Computed values

CdP₂Sn chalcopyrite ((001) in-plane biaxial strain of -3%) was studied in DFT-PBEsol, where its energy relative to the unstrained cell equals 13.97 meV/atom and its mean in-plane stress, positive in tension equals -2.718 GPa.